MgPt5P [P4/mmm] was studied in r2SCAN, where its electronic density of states near the Fermi level (within about 0.4 eV) equals 0.387 states/eV per atom. A neutral vacancy on the Al sublattice (V<sub>Al</sub>) (site 2 of 3) in Al<sub>4</sub>Ga<sub>3</sub>ZnBa<sub>2</sub> [P-4m2, no. 115] (30 atoms per supercell) was studied in HSE06, where its electronic density of states near the Fermi level (within about 0.4 eV) equals 0.263 states/eV per atom.